First-principles data

* La<sub>2</sub>Au<sub>4</sub>InGa<sub>3</sub> intermetallic in P-4m2: r2SCAN meta-GGA bulk modulus B<sub>0</sub> 97 GPa